First-principles data

When ordered W0.5Mo0.5S2 [P-6m2, #187] is calculated with r2SCAN+D3(BJ), the unit-cell parameter a is 3.169 Å, the cell parameter along the c axis is 12.36 Å, the theoretical density is 6.305 g/cm3 and the mean nearest-neighbour (NN) spacing is 2.403 Å.

We ran r2SCAN meta-GGA on ordered Zn0.75Cd0.25IrRhAl [P-43m, #215] (remark: doubtful) and found that its DOS within ~0.4 eV of E_F is 0.294 states/eV per atom.

We ran rev-vdW-DF2 on PdPtGe2S6 [Cm] and found that its hole effective mass (harmonic mean over directions) is 1.435 m₀.

We ran SCAN on SnCd3SSe3 [I4mm] (remark: doubtful: it includes the strain energy of another functional's geometry) and found that its formation energy from the elements is -0.54 eV per atom.

We ran SevenNet-0 (machine-learned potential) on LaRu2CP [Cmcm] and found that its shear modulus (VRH average) is 29.46 GPa, its Hill Young's modulus E_H is 83.54 GPa, its VRH Poisson's ratio is 0.418, its v_L (polycrystal) is 5.081 km s⁻¹, its aggregate shear-wave velocity V_S is 1.911 km s⁻¹ and its Debye temperature from elastic wave velocities is 257.2 K.

We ran TM on NiCoFe2B4 [Pm, #6] (ordered Amm2 structure) and found that its total magnetic moment per atom is 0.22 μ_B/atom.

We ran PET-OMat-S (machine-learned potential) on PtTiSi [Pnma, #62] and found that its shear modulus (VRH average) is 84.69 GPa, its Hill Young's modulus E_H is 220.3 GPa, its VRH Poisson's ratio is 0.301, its v_L (polycrystal) is 5.446 km s⁻¹, its aggregate shear-wave velocity V_S is 2.906 km s⁻¹ and its Debye temperature from elastic wave velocities is 392.3 K.

When SbBSe [R-3m, #166] is calculated with r2SCAN+rVV10, the volume per atom is 19.1 Å³/atom.